Computed values

According to AM05, SnIn4 (C2/m) (-1.5% (001) biaxial strain) has a density of states within about 0.2 eV of the Fermi level of 0.432 states/eV per atom and a mean in-plane stress, positive in tension of -1.463 GPa.
According to PBEsol, MoVZr2 (Fm-3m) (remark: not the ground state) has a density of states within about 0.2 eV of the Fermi level of 1.314 states/eV per atom, a mean Fermi velocity of 3.782 10⁵ m/s, a spin polarisation near the Fermi level of -14.99 % and a largest spin moment on one atom of 1.796 μB.
At the r2SCAN level, IrLaSiN (P4/nmm) shows a density of states within about 0.2 eV of the Fermi level of 0.274 states/eV per atom.
According to HSE06, Au3Mg5 (Cmmm) has a density of states within about 0.2 eV of the Fermi level of 0.271 states/eV per atom.
According to rVV10+U, Al2ZnNiCa (I4mm) (at the lattice parameters of SrNiZnAl2) has a density of states within about 0.2 eV of the Fermi level of 0.604 states/eV per atom.
According to optB88-vdW, B2 RuV (Pm-3m) (+3% strain applied along the [111] axis) has a density of states within about 0.2 eV of the Fermi level of 1.783 states/eV per atom, a mean Fermi velocity of 2.859 10⁵ m/s, an energy relative to the unstrained cell of 9.017 meV/atom and a uniaxial stress, positive in tension of 6.581 GPa.
According to PBEsol, Ru3CoY2P4 (C222) (ε_biax = +2% in the (001) plane, all other strains zero) has a density of states within about 0.2 eV of the Fermi level of 0.560 states/eV per atom, an energy relative to the unstrained cell of 14.74 meV/atom and a mean in-plane stress, positive in tension of 7.408 GPa.
According to WC, AlCd4 (Immm) (at the lattice parameters of Mg4Al) has a density of states within about 0.2 eV of the Fermi level of 0.354 states/eV per atom.
At the PBEsol level, Ca2CoO3 (P-3m1) shows a density of states within about 0.2 eV of the Fermi level of 0.763 states/eV per atom, a spin polarisation near the Fermi level of -100 %, a shear modulus (Hill average) of 46.39 GPa, a Young's modulus (Hill average) of 125.4 GPa, an elastic constant C11 of 193.2 GPa and an elastic constant C12 of 146.7 GPa.
According to HSE06, zirconium monogermanide (Cmcm) (ε_biax = +3% in the (001) plane, all other strains zero) has a density of states within about 0.2 eV of the Fermi level of 0.318 states/eV per atom, a mean Fermi velocity of 4.696 10⁵ m/s, an energy relative to the unstrained cell of 30.85 meV/atom and a mean in-plane stress, positive in tension of 8.186 GPa.
According to r2SCAN+D4, Ga2InN2As (Imm2) (+0.75% (001) biaxial strain) has a density of states within about 0.2 eV of the Fermi level of 0.099 states/eV per atom.
At the HSE06 level, Sn2PdBa (R-3m) shows a density of states within about 0.2 eV of the Fermi level of 0.316 states/eV per atom and a mean Fermi velocity of 7.268 10⁵ m/s.
According to r2SCAN, ZnRuZrHf (I4/mmm) (at the lattice parameters of HfNbRuZn) has a density of states within about 0.2 eV of the Fermi level of 0.292 states/eV per atom.
At the r2SCAN level, Cd5SeTe4 (R-3m) shows a density of states within about 0.2 eV of the Fermi level of 0.327 states/eV per atom.
According to HSE06, HfNbFe (Imma) has a density of states within about 0.2 eV of the Fermi level of 0.526 states/eV per atom, a shear modulus (Hill average) of 74.32 GPa, a Young's modulus (Hill average) of 195.9 GPa, a Poisson's ratio (Hill average) of 0.318, a longitudinal speed of sound in a polycrystal of 5.040 km/s and a transverse speed of sound in a polycrystal of 2.603 km/s.
At the r2SCAN level, PtLa2CaSr (P4/mmm) shows a density of states within about 0.2 eV of the Fermi level of 1.052 states/eV per atom, a Drude plasma energy (mean over directions) of 2.913 eV, a Drude plasma energy (in the basal plane) of 3.086 eV, a Drude plasma energy (along c) of 2.533 eV, a resistivity times mean free path, ρλ (mean over directions) of 21.82 10⁻¹⁶ Ω m² and a resistivity times mean free path, ρλ (in the basal plane) of 20.68 10⁻¹⁶ Ω m².
According to HSE12, TiRhPdAg (Pmmm) (on the lattice of ZrRhPdAg) has a density of states within about 0.2 eV of the Fermi level of 0.170 states/eV per atom and a mean Fermi velocity of 4.711 10⁵ m/s.
At the r2SCAN+rVV10 level, kesterite NiCu2GeS4 shows a density of states within about 0.2 eV of the Fermi level of 0.744 states/eV per atom.
According to r2SCAN-L, AgPt3 (Pmmm) has a density of states within about 0.2 eV of the Fermi level of 1.288 states/eV per atom and a mean Fermi velocity of 2.886 10⁵ m/s.
According to HSE06, Rh4FeGe3 (P4/mmm) (at the lattice parameters of FeCo4Ge3) has a density of states within about 0.2 eV of the Fermi level of 0.391 states/eV per atom, a spin polarisation near the Fermi level of -8.37 % and a largest spin moment on one atom of 3.377 μB.
According to r2SCAN, Nb4GeSn3 (P-43m) has a density of states within about 0.2 eV of the Fermi level of 1.174 states/eV per atom.
According to PBEsol, Pd (Fm-3m) has a density of states within about 0.2 eV of the Fermi level of 2.200 states/eV per atom, a mean Fermi velocity of 2.977 10⁵ m/s, a Drude plasma energy (mean over directions) of 7.461 eV and a resistivity times mean free path, ρλ (mean over directions) of 4.084 10⁻¹⁶ Ω m². Experiment gives it a plasma energy of 6.5 eV (crystalline, Drude range up to 0.16 eV, damping 0.16 eV, optical).
At the r2SCAN+D3(BJ) level, tantalum disulfide (R-3m) ([11-20], [1-100] shear strain component = +2.25%) shows a density of states within about 0.2 eV of the Fermi level of 0.500 states/eV per atom, a mean Fermi velocity of 5.376 10⁵ m/s, an energy relative to the unstrained cell of 1.931 meV/atom and a shear stress of 1.409 GPa.
According to HSE06, ZrLiSe2 (P-3m1) (+0.75% strain applied along the [0001] axis) has a density of states within about 0.2 eV of the Fermi level of 0.352 states/eV per atom, a mean Fermi velocity of 5.949 10⁵ m/s, an energy relative to the unstrained cell of 0.309 meV/atom and a uniaxial stress, positive in tension of 0.630 GPa.